DFT results

4H-SiC, substitutional As impurity at the Si site next to a substitutional Mg impurity at the Si site (As$_\text{Si}$–Mg$_\text{Si}$), 4H polytype, charge +1, spin 1, on the hexagonal site of Si and the quasi-cubic site of Si, about Cs symmetry, nucleus: Si with 4 C at 1.85 to 1.88 Å, 1.85 Å from the atom with the most spin, mean of 2 alike by DD-PBE0 on HSE06 geometries (remark: the isotropic part lacks core polarization) => ²⁹Si Fermi contact term 12.7 MHz, anisotropic part b of the silicon-29 hyperfine interaction (where A∥ = a + 2b) -0.41 MHz
zircon-type ZrSiO$_{4}$, substitutional La impurity at the Zr site next to a substitutional La impurity at the Zr site (La$_\text{Zr}$–La$_\text{Zr}$), charge -1, spin 1/2, about Cs symmetry, nucleus: Si with 4 O at 1.60 to 1.62 Å, 1.62 Å from the atom with the most spin by r2SCAN on HSE06 geometries (remark: the isotropic part lacks core polarization) => ²⁹Si Fermi contact term 19.0 MHz, anisotropic part b of the silicon-29 hyperfine interaction (where A∥ = a + 2b) -0.31 MHz
β-Si$_{3}$N$_{4}$, Ir in an interstitial position (Ir$_\text{i}$), charge 0, spin 1/2, about C1 symmetry, nucleus: Si with 4 N at 1.73 to 1.75 Å, 3.18 Å from the atom with the most spin by r2SCAN on HSE06 geometries (remark: the isotropic part lacks core polarization) => ²⁹Si Fermi contact term 1.42 MHz, anisotropic part b of the silicon-29 hyperfine interaction (where A∥ = a + 2b) -0.45 MHz
α-quartz SiO$_{2}$, substitutional C impurity at the O site next to Na in an interstitial position (C$_\text{O}$–Na$_\text{i}$), charge 0, spin 1/2, about C1 symmetry, nucleus: Si with 3 O at 1.61 to 1.62 Å and 1 C at 1.82 Å, 1.82 Å from the atom with the most spin by DD-PBE0 on HSE06 geometries (remark: the isotropic part lacks core polarization) => ²⁹Si Fermi contact term 48.8 MHz, anisotropic part b of the silicon-29 hyperfine interaction (where A∥ = a + 2b) -1.29 MHz
c-Si, substitutional Au next to Na in an interstitial position (Au$_\text{Si}$–Na$_\text{i}$), charge +1, spin 1/2, about Cs symmetry, nucleus: Si with 4 Si at 2.35 to 2.44 Å and 1 Na at 2.79 Å, 4.55 Å from the atom with the most spin, mean of 2 alike by DD-PBE0 on HSE06 geometries (remark: the ground state is unsure; the isotropic part lacks core polarization) => ²⁹Si Fermi contact term -9.24 MHz, anisotropic part b of the silicon-29 hyperfine interaction (where A∥ = a + 2b) -2.67 MHz
zinc-blende SiGe [F-43m], Hg on Si's site, an ordered alloy, charge +1, spin 3/2, about Td symmetry, nucleus: Si with 4 Ge at 2.40 Å, 7.87 Å from the atom with the most spin, mean of 12 alike by r2SCAN on HSE06 geometries (remark: the ground state is unsure; probably depends on the cell's size; sensitive to the k-mesh; the isotropic part lacks core polarization) => ²⁹Si Fermi contact term -2.28 MHz, anisotropic part b of the silicon-29 hyperfine interaction (where A∥ = a + 2b) -0.84 MHz